Calculated properties

Crystal  Space group  System  Theory  Remark  Result
otherwise clean GaP(001)-2×4 with mixed dimers  -  reaction AsH2C(CH3)3(g) + CH3* → AsHC(CH3)3* + CH4(g) (exchange with a surface group; the molecule's H atom bonds to the surface group's C atom, and the rest of the molecule stays on the surface) at a surface Ga atom, a neighbouring P bears H, 2.36 nm² cell  HSE06-D3(BJ)//r2SCAN+rVV10  its k-points omit Γ, so the gap may be too wide  calculated gap of the thin slab with its surface states (before the step) 1.93 eV; highest occupied level of the slab (before the step, relative to vacuum) -5.00 eV; lowest unoccupied level of the slab (before the step, relative to vacuum) -3.07 eV; calculated gap of the thin slab with its surface states (at the transition state) 1.74 eV; calculated gap of the thin slab with its surface states (after the step, with any gaseous product gone) 1.82 eV; highest occupied level of the slab (after the step, with any gaseous product gone, relative to vacuum) -4.95 eV
metathesis reaction GeH(CH3)3 + Al(CH3)3 → Ge(CH3)4 + AlH(CH3)2 in the gas phase  -  -  PW6B95-D3(BJ)//ωB97X-D3(BJ)  not checked against measurements  reaction enthalpy at 298 K 12.1 kJ/mol
tungsten  No. 229  ordered In-for-W substitution (1 per 16 W sites), neutral W15In supercell, space group Pm-3m  DFT-r2SCAN  -  mean lattice constant a (of the host's cell) 3.182 Å
initially bare Cu(111), then modified (added H: 6.1 per nm²)  -  recoil ejection of Cu from the surface, kick along the outward normal to the Cu atom, which has 9 Cu-Cu and 2 Cu-H bonds to the surface and lies 0.94 Å below the highest atom, 0.66 nm² cell at 0 K, one trajectory after a recoil of 5.279 eV, the departing fragment being the kicked atoms with any ligands that hung on them, less any that have broken away  r2SCAN molecular dynamics  -  greatest force pulling the departing fragment back 2.24 eV/Å; rise of the departing fragment at the greatest force 2.55 Å
hafnon (hafnium silicate)  -  B–Y complex (B_{Si}–Y_{Hf}), ground-state configuration in each charge state  DD-r2SCAN  the supercell may bias an open shell's anisotropy; not checked against measurements  lowest principal value of the elastic dipole (positive if it expands the crystal) (charge -1, Fermi level at the valence band top) 3.6 eV; middle principal value of the elastic dipole (positive if it expands the crystal) (charge -1, Fermi level at the valence band top) 4.5 eV; highest principal value of the elastic dipole (positive if it expands the crystal) (charge -1, Fermi level at the valence band top) 4.7 eV
alpha-quartz silica  -  Zr–Li complex (Zr_{Si}–Li_{i}), ground-state configuration in each charge state  DFT-HSE06  the supercell may bias an open shell's anisotropy; not checked against measurements  change in formation energy at a hydrostatic volume change of -1.5% (charge 0) 146 meV; change in formation energy at a hydrostatic volume change of +1.5% (charge 0) -147 meV; change in formation energy at -1% strain under uniaxial stress along [100] in the most favourable orientation (charge 0) 48 meV; change in formation energy at +1% strain under uniaxial stress along [100] in the most favourable orientation (charge 0) -160 meV
Ru diffusing along a symmetric Σ5 (310)[001] tilt boundary in BCC molybdenum  -  -  DFT-r2SCAN  this method missed its lab check  migration barrier of the Ru interstitial or interstitialcy (along [001]) 0.85 eV; migration barrier of the Ru interstitial or interstitialcy (along [1-30]) 0.85 eV
Ga dangling bond (backed by three N) with Zn in place of the Ga near the interface of Al2SiO5 on GaN(0001)  -  0.8 Å from the Al2SiO5/Ga-face GaN(0001) interface (interface 1), on the GaN side  HISS  one site in one model; shallow levels aren't counted  stable charge across the gap of GaN 0.00 e
hydroxylated m-ZrO2(-111) at a bridging OH coverage of 4.5 nm⁻²  -  surface Zr atom (bonded to 6 O, and to I of the adsorbate; 1.6 Å below the adsorbate-free surface's top heavy atom) beside intact adsorbed EtI, 0.75 nm⁻² coverage  r2SCAN+rVV10  -  shortest bond length Zr-O 2.01 Å; longest bond length Zr-O 2.32 Å; bond length Zr-I (to the adsorbate) 3.24 Å
In-Ga-Zn oxide (amorphous, 2:3:1 metal atomic ratio)  -  O atom (bonded to 1 In and 2 Ga; 2.88 Å from the defect) at an O vacancy holding two H (charge +2; as one H on metal and a hydroxyl; the missing O was bonded to 1 In and 2 Ga; nearest metals Ga at 1.9 Å, In at 2.1 Å, Ga at 2.5 Å, In at 3.1 Å and Ga at 3.5 Å)  DFT-r2SCAN  such values missed their lab check; a learned potential made the glass  quadrupole coupling C_Q of ¹⁷O 4.19 MHz; field-gradient asymmetry η 0.47
monoclinic gallium oxide  -  Mg–Sn complex (Mg_{Ga}–Sn_{Ga}), Ga site (6 × O, 1.94–2.07 Å), q = 0  DFT-r2SCAN  such values missed their lab check  initial-state O 1s binding-energy shift from the perfect crystal (one atom 3.3 Å from the defect's centre) -0.75 eV; initial-state O 1s binding-energy shift from the perfect crystal (one atom 3.4 Å from the defect's centre, the lower in value of 2 sorts there) -0.49 eV; initial-state O 1s binding-energy shift from the perfect crystal (mean over 2 atoms 3.4 Å from the defect's centre, the higher in value of 2 sorts there) 0.43 eV
amorphous SiO2 with one OH group per six Si atoms (Si36O75H6 model)  -  one CO2 molecule, at one cell's bottleneck, in a ring of 11 Si and 11 O atoms, centred 1.91 Å from the nearest atom of the undisturbed glass, closest contact O to H 2.18 Å  transition-state theory on r2SCAN+rVV10  not checked against measurements; the glass is a bond-switching model; uncertain by an order of magnitude or more; a real film may be far more permeable  log10 of the permeability in mol/(m s Pa) (that cell's, dilute gas, 200 °C) -26.1; log10 of the permeability in mol/(m s Pa) (that cell's, dilute gas, 400 °C) -23.0
Ta(NMe2)5 adsorbed on Ge(100)-(2×1), with one OH and one H on each dimer, and every OH on the same side of the row  -  associative (non-dissociative) adsorption at 0.78 nm⁻²  RPBE-D3//r2SCAN+rVV10  not checked against measurements; at best metastable, as a reacted form is lower in r2SCAN+rVV10  adsorption energy (negative if bound) -0.73 eV
ferroelectric orthorhombic hafnium oxide  -  In atom occupying a Hf lattice site (In_{Hf}), charge -2, spin 1/2, about C1 symmetry, nucleus: O with 3 Hf at 2.05 to 2.14 Å, 2.55 Å from the atom with the most spin  r2SCAN on HSE06 geometries  this charge is never the stable one; the electron may be partly the host's own  quadrupole coupling eQVzz/h of ¹⁷O -1.02 MHz; net spin on the atom (in its Voronoi cell) 0.052 electrons
single Fe atom adsorbed at an A-type, square-microfaceted step of Re(0001)  -  -  RPBE  -  energy at the step's foot relative to the terrace -0.769 eV
the reaction NHNH* → NHN* + H* on Ir(100)  -  -  optB88-vdW//rev-vdW-DF2  not checked against measurements  reaction energy (each species adsorbed separately) 0.14 eV
bixbyite indium oxide  No. 206  Al–N complex (Al_{In}–N_{O}), charge 0, spin 1/2, on the In site with 6 O at a mean 2.18 Å, about C1 symmetry, nucleus: In with 5 O at 2.14 to 2.29 Å and 1 N at 2.22 Å, 2.22 Å from the atom with the most spin  DD-PBE0 on HSE06 geometries  -  quadrupole coupling eQVzz/h of ¹¹⁵In 105 MHz; net spin on the atom (in its Voronoi cell) -0.005 electrons
α-alumina  -  W at an interstitial site (W_{i}), charge +2, spin 1, about S6 symmetry, nucleus: Al with 6 O at 1.78 to 2.18 Å, 2.31 Å from the atom with the most spin, mean of 2 alike  PBEsol on HSE06 geometries  -  quadrupole coupling eQVzz/h of ²⁷Al -9.65 MHz; net spin on the atom (in its Voronoi cell) 0.007 electrons
stibnite Sb2S3  Pnma  As on Sb's site, on the 4c site with 5 S neighbours at a mean 2.70 Å, with the pure elements as reservoirs  r2SCAN+rVV10 with HSE06 band edges  not checked against measurements  formation energy with Fermi level in mid gap 0.48 eV; most stable charge with Fermi level in mid gap 0.00 e
polar Pca2₁ phase of HfO2 with 3.12 cat.% Ba and 3.12 cat.% W  -  stress-free, one Hf30BaWO64 SQS, homogeneous ferroelectric reversal along the tetragonal-mediated path  DFT (LDA)  not checked against measurements; the tetragonal structure is distorted  switching barrier 64.1 meV per formula unit; energy of the reversed state relative to the start, with the dopants left in place -11.0 meV per formula unit; spontaneous polarization (half the charge switched along c) 55.8 μC/cm²
gaseous Zn(Me-amd)2  -  name: bis(N,N'-dimethylacetamidinato)zinc  G0W0@ωB97X-D3(BJ)//ωB97X-D3(BJ)  not checked against measurements  binding energy of occupied level 2 (counted from the highest, with levels of like energy grouped) 9.5 eV; binding energy of occupied level 3 (counted from the highest, with levels of like energy grouped) 9.7 eV; binding energy of occupied level 4 (counted from the highest, with levels of like energy grouped) 11.0 eV; binding energy of occupied level 5 (counted from the highest, with levels of like energy grouped) 11.2 eV; binding energy of occupied level 6 (counted from the highest, with levels of like energy grouped) 13.2 eV; binding energy of occupied level 7 (counted from the highest, with levels of like energy grouped) 13.7 eV
SnSSe (Se-Sn-S upward) on ZrSe2, AbC CaB stacked heterobilayer  -  stacking notation starts at the bottom, capitals mark anions, common in-plane lattice imposed on the layers  HSE06-D3(BJ) on r2SCAN+rVV10 geometries  not checked against measurements  electrostatic potential step (vacuum above minus below) -231.6 mV
4H-silicon carbide  -  Gd atom occupying a C lattice site (Gd_{C}), polytype 4H, C k-site, q = +2, 1 unpaired e⁻, Gd relaxed off-site, carrier scattering excluded, N_def = 1E20/cm³, directional avg.  r2SCAN + T-matrix and Boltzmann transport  this method missed its lab check on dopants that give free carriers; the defect's scattering is probably a little low; leaves out scattering by the defect's spin or reorientation; may not be converged in the phonon mesh  lattice thermal conductivity at 200 K 115 W/(m K); lattice thermal conductivity at 400 K 72.8 W/(m K); lattice thermal conductivity at 600 K 57.2 W/(m K)
O vacancy decorated with 2 H atoms near the amorphous HfO2/amorphous InGa3Zn2O8 interface  -  a-InGa3Zn2O8 side of interface 1, d = 1.4 Å  HISS  one site in one model; includes a wider rearrangement of the stack; a lower structure may be missing; the passivant doesn't stay bonded at the defect; not checked against measurements  binding energy (positive if bound) relative to 2 free H atoms (charge +2 before and after) 4.33 eV; binding energy (positive if bound) relative to 2 free H atoms (Fermi level at mid-gap of amorphous InGa3Zn2O8) 8.40 eV; binding energy (positive if bound) relative to 2 free H atoms (Fermi level at the CBM of amorphous InGa3Zn2O8) 4.59 eV
entrance-channel complex of the gas-phase InCl3 + H2O2 → In(OOH)Cl2 + HCl protolysis  -  spin multiplicity 1  ωB97M-V//ωB97X-D3(BJ)  not checked against measurements  enthalpy at 298 K relative to the separated reactants -73.9 kJ/mol
SiGe (F-43m) with V replacing 1.56% of the Si atoms (3.7×10²⁰ cm⁻³)  -  ordered alloy supercell, periodic charge-neutral doping, pristine r2SCAN lattice constants, SOC not included  DFT-r2SCAN  not checked against measurements  share of the conduction band edge on V 4.9 %; spin splitting of the conduction band edge (minority minus majority) 0.003 eV
cation-anion co-doped m-Hf0.5Zr0.5O2 (P21/c), La on 6.25% of cation sites, H on 3.12% of anion sites  -  fully relaxed, single Hf15Zr15La2O62H2 SQS  r2SCAN+rVV10  not checked against measurements  Hill bulk modulus 165 GPa; Hill shear modulus 90 GPa
ZnTe (F-43m) with P replacing 1.56% of the Te atoms (2.8×10²⁰ cm⁻³)  -  neutral dopant repeated periodically, cell clamped at the dopant-free r2SCAN+rVV10 lattice, SO coupling ignored  DFT-r2SCAN  not checked against measurements  Fermi level below the valence band edge (undoped host with as many holes in jellium) 0.102 eV
single Mg impurity on a lattice site in the uppermost plane of the stepped (10-15) surface of Ru  -  -  rev-vdW-DF2  this method missed its lab check on pure metals  substitution energy (Mg taken from solid Mg, Ru returned to solid Ru) -1.48 eV; segregation energy (from the like site 3.9 Å deep, negative if this site is favored) -1.95 eV
Nb  Im-3m  interstitial N next to a vacancy of Nb  r2SCAN + defect scattering theory  -  residual resistivity in the dilute limit 8.47 μΩ cm per at.%
SiO2 on the polar faces of GaN  -  N atom (bonded to 1 Si at 1.77 Å and 3 Ga at 1.94 to 2.00 Å; bonded to the added Si; 1.5 Å into the GaN from the interface at the Ga face (0001) of GaN) at a Ga dangling bond (backed by three N) with Si in place of the Ga (charge +1; spin moment 1 μB; 0.8 Å into the GaN from the interface at the Ga face (0001) of GaN) in a stack  HSE06 ΔSCF  atoms' shifts narrowly missed their lab check; one small model of the interface; the mean of any spin-split line  core-level N 1s binding-energy shift (relative to the same atom without the defect) 1.07 eV
In-Ga-Zn oxide (amorphous, 1:4:1 metal atomic ratio)  -  O atom (neighbours Ga at 1.87 Å (which has 4 O), Ga at 1.94 Å (6 O), Zn at 1.95 Å (4 O), Zn at 2.39 Å (5 O)), no defects, quench #8, broadening = 1 eV, energy calibrated to expt. ZnO peak  r2SCAN with a full core hole  such values missed their lab check; a learned potential made the glass  onset of the O K-edge absorption (where the cross-section reaches 0.25 Mb) 532.75 eV; centroid of the O K-edge absorption (over 528 to 548 eV) 538.73 eV; peak energy of the O K-edge absorption (1st of 3 peaks) 535.2 eV; peak energy of the O K-edge absorption (2nd of 3 peaks) 537.4 eV; peak energy of the O K-edge absorption (3rd of 3 peaks) 539.2 eV